According to r²SCAN+rVV10, the reaction Ru(EtCp)2 → C14H17Ru* + H* (by C-H scission, on the surface's metal atoms; Ru(EtCp)2 = bis(ethylcyclopentadienyl)ruthenium) at a full inhibitor layer of 1,3-dimethylimidazol-2-ylidene (bound by IMe → C5H7N2* + ½ H2; 3.4 per nm²), less one molecule per cell, on clean TiN (100) facet (1.78 nm² of surface per supercell) (remark: an unconfirmed saddle) has a q_Bader of the reacting C atom at the transition state of -0.33 e and a q_Bader of the reacting H atom at the transition state of 0.29 e.
According to r²SCAN+rVV10, the reaction Hf(NEtMe)4 → C12H31HfN4* + H* (by C-H scission; Hf(NEtMe)4 = tetrakis(ethylmethylamido)hafnium) at a full inhibitor layer of ethanol (bound by EtOH → C2H5O* + ½ H2; 6.7 per nm²), less one molecule per cell, on clean (110) surface of tungsten (1.48 nm² of surface per supercell) (remark: the reference layer relaxed to a lower form) has a q_Bader of the reacting C atom at the transition state of -0.24 e and a q_Bader of the reacting H atom at the transition state of -0.20 e.
According to r²SCAN+rVV10, the reaction [C4H10O3Si]H* + RuO4 → [C4H10O3Si]ORuO2(OH)* at a full inhibitor layer of butyltrihydroxysilane (bound by Si(nBu)(OH)3 + NH2* → SiC4H11O3* + NH3; 3.4 per nm²) on amorphous Si3N4 film surface with NH2 and NH site densities of 4.3 and 4.3 nm⁻², respectively (1.16 nm² of surface per supercell) (remark: one patch of a glass that a learned potential made; the slab has a lower form) has a q_Bader of the reacting C atom at the transition state of -0.84 e and a q_Bader of the reacting H atom at the transition state of 0.40 e.
At the r²SCAN+rVV10 level, the reaction [C8H10O2Si]H* + RuO4 → [C8H10O2Si]ORuO2(OH)* at a full inhibitor layer of trimethoxy(phenyl)silane (bound by SiPh(OMe)3 + H* → SiC8H11O2* + CH4O; 2.1 per nm²) on amorphous SiO2 with 4.1 OH/nm² (1.45 nm² of surface per supercell) (remark: one patch of a glass that a learned potential made; the slab has a lower form) shows a q_Bader of the reacting C atom at the transition state of 0.55 e and a q_Bader of the reacting H atom at the transition state of 0.38 e.
At the r²SCAN+rVV10 level, the reaction Ru(dmpd)2 → C14H21Ru* + H* (by C-H scission; Ru(dmpd)2 = bis(2,4-dimethylpentadienyl)ruthenium) at a full inhibitor layer of acetylacetone (enol) (bound by Hacac → C5H7O2* + ½ H2; 2.5 per nm²) on bare Ru(0001) (1.57 nm² cell) (remark: an unconfirmed saddle; the inhibitors move aside, over an unknown barrier) shows a q_Bader of the reacting C atom at the transition state of -0.16 e and a q_Bader of the reacting H atom at the transition state of -0.07 e.
According to r²SCAN+rVV10, the reaction Mo(CO)6 → Mo(CO)5* + CO* at a full inhibitor layer of HCOOH (bound by HCOOH → CHO2* + ½ H2; 7.2 per nm²), less one molecule per cell, on clean (110) surface of molybdenum (1.54 nm² of surface per supercell) (remark: the inhibitors move aside, over an unknown barrier) has a q_Bader of the reacting C atom at the transition state of 0.81 e.
According to r²SCAN+rVV10, the reaction NH2* → NH* + H* (decomposition of an adsorbed fragment; the group's H moves to a surface C atom that is bonded to its site) at two bonded surface atoms (Si-NH2 and bare C) on otherwise H-terminated 4H-SiC(11-20) (slab model with a 1.07 nm² lateral cell) has a Bader charge of reacting C (TS) of -2.31 e, a Bader charge of reacting N (TS) of -1.32 e and a Bader charge of reacting H (TS) of 0.26 e.
At the r²SCAN+rVV10 level, the reaction C6H6 → C6H5* + H* (by C-H scission) on clean (111) surface of copper (0.88 nm² of surface per supercell) shows a q_Bader of the reacting C atom at the transition state of -0.26 e and a q_Bader of the reacting H atom at the transition state of -0.07 e.
At the r²SCAN+rVV10 level, the reaction N-AlEt2* + H → N-AlEt(CH2CH2)* + H2 (hydrogen abstraction by a radical; following N-H* + AlEt3 → N-AlEt2* + C2H6; the grafted Al is bonded to one N and one NH2 of the surface) on AlN (10-10) facet with one Al–NH2 bond per top Al and one N–H bond per top N (simulation box cross-sectional area: 0.93 nm2) (remark: charges from the smooth valence density) shows a Bader partial charge q of the C reaction center in the transition state of -0.06 e.